DFT results

[DFT-r2SCAN] interstitial Ga near the interface of amorphous SiO2 on amorphous InGaZnO4 (model 2), 2.3 Å into the amorphous SiO2 from interface 2, bonded to 4 O at charge +3, bonded to 1 O at charge +1 (remark: one site in one model; one charge is only metastable; not converged with the cell's size; its depth differs with its charge; the same calculation in HSE06 missed its lab check): defect level (+3/+2) above EV of a-InGaZnO4 = 1.86 eV
[DFT-HSE06] C substituting for O, with H added, near the a-Al2O3/a-InGaZnO4 interface, distance from interface 1 into the amorphous InGaZnO4: 1.2 Å (remark: one site in one model; a metastable level; the glass itself may hold the carrier; includes a wider rearrangement of the stack; this method missed its lab check): defect level (+4/+3) above EV of a-InGaZnO4 = 1.90 eV
[DFT-HSE06] O-deficient site (V_O) with added S close to the a-HfO2/a-InGaZnO4 interface, distance from interface 1 into the amorphous HfO2: 5.7 Å (remark: one site in one model; one charge is only metastable; the passivant doesn't stay bonded at the defect; includes a wider rearrangement of the stack; an unsure charge correction; this method missed its lab check): defect level (+6/0) above EV of a-InGaZnO4 = 3.03 eV